[DFT (PBE)] MnGeO4 (Cmmm), -1% biaxial strain in the (001) plane: net magnetization = 0.0 μB per atom
[DFT (PBEsol)] rhombohedral La₂ScFeO₆ (R3̄), at a pressure of 10 GPa: net magnetization = 0.1 μB per atom